{"compound": "MnPdNi6", "space_group": "P4/mmm", "method": "DFT-PBEsol", "volume [Å³ per atom]": 11}